Formula	Space group	System	Method	Remark	Result
CrIr2	I4/mmm	-	SevenNet-0 (machine-learned potential)	-	elastic tensor component C44 89.99 GPa; highest Γ-point phonon frequency of the simulation cell 270.2 cm⁻¹; Voigt-Reuss-Hill Poisson ratio ν_VRH 0.409; polycrystalline P-wave velocity 4.438 km s⁻¹; transverse sound velocity v_t of the polycrystalline aggregate 1.742 km s⁻¹; Debye temperature from elastic constants 246.4 K
SrAuP	I-4m2	-	PET-OMat-S (machine-learned potential)	-	elastic tensor component C44 25.21 GPa; Voigt-Reuss-Hill Poisson ratio ν_VRH 0.299; polycrystalline P-wave velocity 3.694 km s⁻¹; transverse sound velocity v_t of the polycrystalline aggregate 1.979 km s⁻¹; Debye temperature from elastic constants 228.9 K
CaLa2RhO6	R-3	-	MACE-MPA-0 (machine-learned potential)	-	elastic tensor component C44 32.49 GPa; Voigt-Reuss-Hill Poisson ratio ν_VRH 0.339; polycrystalline P-wave velocity 5.034 km s⁻¹; transverse sound velocity v_t of the polycrystalline aggregate 2.486 km s⁻¹; Debye temperature from elastic constants 344.8 K
YLu2Ag3	P4/mmm	-	SevenNet-l3i5 (machine-learned potential)	-	elastic tensor component C44 30.38 GPa; Voigt-Reuss-Hill Poisson ratio ν_VRH 0.352; polycrystalline P-wave velocity 3.343 km s⁻¹; transverse sound velocity v_t of the polycrystalline aggregate 1.597 km s⁻¹; Debye temperature from elastic constants 187.4 K
NiVSb2	P63/mmc	-	MACE-MPA-0 (machine-learned potential)	-	elastic tensor component C44 61.62 GPa; Voigt-Reuss-Hill Poisson ratio ν_VRH 0.311; polycrystalline P-wave velocity 4.287 km s⁻¹; transverse sound velocity v_t of the polycrystalline aggregate 2.245 km s⁻¹; Debye temperature from elastic constants 279.5 K
Cd3Hg4Se2Te5	R3m	-	SevenNet-0 (machine-learned potential)	-	elastic tensor component C44 8.16 GPa; Voigt-Reuss-Hill Poisson ratio ν_VRH 0.379; polycrystalline P-wave velocity 2.690 km s⁻¹; transverse sound velocity v_t of the polycrystalline aggregate 1.187 km s⁻¹; Debye temperature from elastic constants 122.2 K
La6O6SeS2	P-31m	on the lattice of Yb6O6SeS2	MACE-MPA-0 (machine-learned potential)	doubtful: it relaxed to a cell whose proportions differ from the given one's by over 8%	elastic tensor component C44 59.36 GPa; Voigt-Reuss-Hill Poisson ratio ν_VRH 0.348; polycrystalline P-wave velocity 5.721 km s⁻¹; transverse sound velocity v_t of the polycrystalline aggregate 2.761 km s⁻¹; Debye temperature from elastic constants 350.2 K
In3Al5As3Sb5	R3m	-	r2SCAN	-	elastic tensor component C44 26.69 GPa; Voigt-Reuss-Hill Poisson ratio ν_VRH 0.268; calculated Vickers hardness (empirical relation) 4.603 GPa; polycrystalline P-wave velocity 4.522 km s⁻¹; transverse sound velocity v_t of the polycrystalline aggregate 2.547 km s⁻¹; Debye temperature from elastic constants 274.6 K
MgHgZn2S4	I-42m	-	MACE-MPA-0 (machine-learned potential)	-	elastic tensor component C44 33.46 GPa; Voigt-Reuss-Hill Poisson ratio ν_VRH 0.328; polycrystalline P-wave velocity 4.532 km s⁻¹; transverse sound velocity v_t of the polycrystalline aggregate 2.295 km s⁻¹; Debye temperature from elastic constants 271.3 K
LiNbO3-type zinc metastannate	-	-	rigid-ion Morse (force field)	-	elastic tensor component C44 97.84 GPa; Voigt-Reuss-Hill Poisson ratio ν_VRH 0.270; polycrystalline P-wave velocity 6.665 km s⁻¹; transverse sound velocity v_t of the polycrystalline aggregate 3.741 km s⁻¹; Debye temperature from elastic constants 556.8 K
TaCo5	P-62m	-	EAM (force field)	-	elastic tensor component C44 76.56 GPa; Voigt-Reuss-Hill Poisson ratio ν_VRH 0.346; polycrystalline P-wave velocity 5.226 km s⁻¹; transverse sound velocity v_t of the polycrystalline aggregate 2.535 km s⁻¹; Debye temperature from elastic constants 371.0 K
Nb8CuNi3In12	R-3m	-	PET-OMat-S (machine-learned potential)	-	elastic tensor component C44 71.83 GPa; Voigt-Reuss-Hill Poisson ratio ν_VRH 0.284; polycrystalline P-wave velocity 4.851 km s⁻¹; transverse sound velocity v_t of the polycrystalline aggregate 2.666 km s⁻¹; Debye temperature from elastic constants 333.1 K
CoNi12Cu3	P4/mmm	-	PET-OMat-S (machine-learned potential)	-	elastic tensor component C44 122.7 GPa; Voigt-Reuss-Hill Poisson ratio ν_VRH 0.309; polycrystalline P-wave velocity 5.809 km s⁻¹; transverse sound velocity v_t of the polycrystalline aggregate 3.052 km s⁻¹; Debye temperature from elastic constants 458.0 K
Rb5AgO2S	P4/mmm	-	MACE-MPA-0 (machine-learned potential)	-	elastic tensor component C44 6.32 GPa; Voigt-Reuss-Hill Poisson ratio ν_VRH 0.311; polycrystalline P-wave velocity 3.345 km s⁻¹; transverse sound velocity v_t of the polycrystalline aggregate 1.750 km s⁻¹; Debye temperature from elastic constants 182.3 K
MgLa2CoAu	P4/mmm	-	MACE-MPA-0 (machine-learned potential)	-	elastic tensor component C44 10.70 GPa; Voigt-Reuss-Hill Poisson ratio ν_VRH 0.347; polycrystalline P-wave velocity 2.989 km s⁻¹; transverse sound velocity v_t of the polycrystalline aggregate 1.447 km s⁻¹; Debye temperature from elastic constants 162.4 K
Nb5MoSi2	P-4m2	-	PET-OMat-S (machine-learned potential)	-	elastic tensor component C44 70.27 GPa; Voigt-Reuss-Hill Poisson ratio ν_VRH 0.316; polycrystalline P-wave velocity 5.986 km s⁻¹; transverse sound velocity v_t of the polycrystalline aggregate 3.107 km s⁻¹; Debye temperature from elastic constants 406.9 K
Sn3Ge12Si	R3m	-	PBEsol	-	elastic tensor component C44 35.81 GPa; Voigt-Reuss-Hill Poisson ratio ν_VRH 0.244; calculated Vickers hardness (empirical relation) 5.703 GPa; polycrystalline P-wave velocity 4.607 km s⁻¹; transverse sound velocity v_t of the polycrystalline aggregate 2.682 km s⁻¹; Debye temperature from elastic constants 303.7 K
CaFePdSi2	I-4m2	-	PET-OMat-S (machine-learned potential)	-	elastic tensor component C44 68.12 GPa; Voigt-Reuss-Hill Poisson ratio ν_VRH 0.245; polycrystalline P-wave velocity 6.035 km s⁻¹; transverse sound velocity v_t of the polycrystalline aggregate 3.505 km s⁻¹; Debye temperature from elastic constants 456.0 K
Rh5Fe	P4/mmm	-	SevenNet-0 (machine-learned potential)	-	elastic tensor component C44 111.0 GPa; highest Γ-point phonon frequency of the simulation cell 263.6 cm⁻¹; Voigt-Reuss-Hill Poisson ratio ν_VRH 0.349; polycrystalline P-wave velocity 4.781 km s⁻¹; transverse sound velocity v_t of the polycrystalline aggregate 2.300 km s⁻¹; Debye temperature from elastic constants 320.4 K
Mn4FePtPd4	P4mm	on the lattice of Mn4FePtNi4	MACE-MPA-0 (machine-learned potential)	-	elastic tensor component C44 162.8 GPa; Voigt-Reuss-Hill Poisson ratio ν_VRH 0.352; polycrystalline P-wave velocity 4.633 km s⁻¹; transverse sound velocity v_t of the polycrystalline aggregate 2.216 km s⁻¹; Debye temperature from elastic constants 317.7 K
CaIrAlO6	P-31c	-	SevenNet-0 (machine-learned potential)	-	elastic tensor component C44 32.65 GPa; Voigt-Reuss-Hill Poisson ratio ν_VRH 0.327; polycrystalline P-wave velocity 5.046 km s⁻¹; transverse sound velocity v_t of the polycrystalline aggregate 2.556 km s⁻¹; Debye temperature from elastic constants 368.8 K
In2AlP2As	P3m1	-	GFN1-xTB (tight binding)	-	elastic tensor component C44 18.87 GPa; Voigt-Reuss-Hill Poisson ratio ν_VRH 0.340; calculated Vickers hardness (empirical relation) 3.379 GPa; polycrystalline P-wave velocity 4.579 km s⁻¹; transverse sound velocity v_t of the polycrystalline aggregate 2.256 km s⁻¹; Debye temperature from elastic constants 258.7 K
Mg2Y2O5	P63/mmc	on the lattice of Mg2Sc2O5	MACE-MPA-0 (machine-learned potential)	-	elastic tensor component C44 40.53 GPa; Voigt-Reuss-Hill Poisson ratio ν_VRH 0.414; polycrystalline P-wave velocity 7.663 km s⁻¹; transverse sound velocity v_t of the polycrystalline aggregate 2.933 km s⁻¹; Debye temperature from elastic constants 426.4 K
HfFe4Ag	F-43m	-	HSE06	-	elastic tensor component C44 82.22 GPa; highest spin moment of any atom 2.998 μ_B; Voigt-Reuss-Hill Poisson ratio ν_VRH 0.253; polycrystalline P-wave velocity 4.836 km s⁻¹; transverse sound velocity v_t of the polycrystalline aggregate 2.779 km s⁻¹; Debye temperature from elastic constants 374.0 K
BaRhO6Br	P312	-	r2SCAN	-	elastic tensor component C44 36.32 GPa; Voigt-Reuss-Hill Poisson ratio ν_VRH 0.315; polycrystalline P-wave velocity 5.508 km s⁻¹; transverse sound velocity v_t of the polycrystalline aggregate 2.864 km s⁻¹; Debye temperature from elastic constants 390.7 K
Fe3Mo	Pm-3n	-	r2SCAN	doubtful	elastic tensor component C44 60.20 GPa; highest spin moment of any atom 2.455 μ_B; Voigt-Reuss-Hill Poisson ratio ν_VRH 0.298; polycrystalline P-wave velocity 6.110 km s⁻¹; transverse sound velocity v_t of the polycrystalline aggregate 3.276 km s⁻¹; Debye temperature from elastic constants 467.3 K
Sc5PtAu4	P4/mmm	-	PET-OMat-S (machine-learned potential)	-	elastic tensor component C44 44.86 GPa; Voigt-Reuss-Hill Poisson ratio ν_VRH 0.382; polycrystalline P-wave velocity 3.708 km s⁻¹; transverse sound velocity v_t of the polycrystalline aggregate 1.623 km s⁻¹; Debye temperature from elastic constants 203.0 K
In4GaSb5	R-3m	-	MACE-MPA-0 (machine-learned potential)	-	elastic tensor component C44 32.13 GPa; Voigt-Reuss-Hill Poisson ratio ν_VRH 0.328; polycrystalline P-wave velocity 3.213 km s⁻¹; transverse sound velocity v_t of the polycrystalline aggregate 1.626 km s⁻¹; Debye temperature from elastic constants 179.4 K
YFe2CoC	P4/mmm	-	SevenNet-l3i5 (machine-learned potential)	doubtful: the cell is unstable against strain in DFT	elastic tensor component C44 46.33 GPa; Voigt-Reuss-Hill Poisson ratio ν_VRH 0.367; polycrystalline P-wave velocity 6.576 km s⁻¹; transverse sound velocity v_t of the polycrystalline aggregate 3.010 km s⁻¹; Debye temperature from elastic constants 440.3 K
VNi7	Fm-3m	-	PBEsol	-	elastic tensor component C44 149.7 GPa; highest spin moment of any atom 0.483 μ_B; Voigt-Reuss-Hill Poisson ratio ν_VRH 0.308; polycrystalline P-wave velocity 6.409 km s⁻¹; transverse sound velocity v_t of the polycrystalline aggregate 3.377 km s⁻¹; Debye temperature from elastic constants 512.3 K
L12 SnNi3	Pm-3m	-	PBEsol	-	elastic tensor component C44 109.8 GPa; Voigt-Reuss-Hill Poisson ratio ν_VRH 0.298; polycrystalline P-wave velocity 5.590 km s⁻¹; transverse sound velocity v_t of the polycrystalline aggregate 3.001 km s⁻¹; Debye temperature from elastic constants 430.6 K
HgInAsS	R3m	-	SOGGA	-	elastic tensor component C44 18.98 GPa; Voigt-Reuss-Hill Poisson ratio ν_VRH 0.335; polycrystalline P-wave velocity 3.623 km s⁻¹; transverse sound velocity v_t of the polycrystalline aggregate 1.807 km s⁻¹; Debye temperature from elastic constants 202.1 K